DFT results

With r²SCAN, we obtain for Zr10Ge7 (P-31m) a bare intraband plasma frequency ħω_p of 2.47 eV, a lowest principal unscreened plasma frequency of 1.77 eV, a first (lowest) plasmon energy of 17.78 eV, a fraction of incident sunlight absorbed by an opaque specimen of 49 %, a visible transmittance T_vis at a film thickness of 10 nm of 27 % and a hyperbolic spectral bandwidth Δ(ħω) of 0.00 eV. Calculations on Y4PtS3 (Cmmm) with r²SCAN yield a bare intraband plasma frequency ħω_p of 3.02 eV, a lowest principal unscreened plasma frequency of 2.82 eV, a first (lowest) plasmon energy of 13.00 eV, a fraction of incident sunlight absorbed by an opaque specimen of 53 %, a visible transmittance T_vis at a film thickness of 10 nm of 53 % and a hyperbolic spectral bandwidth Δ(ħω) of 0.00 eV.